GaSbSe (Pbam)
functional: HSE06
calculated band gap: 1.69 eV

Hf2NiPt5 (Amm2)
functional: r2SCAN
calculated band gap: 0.00 eV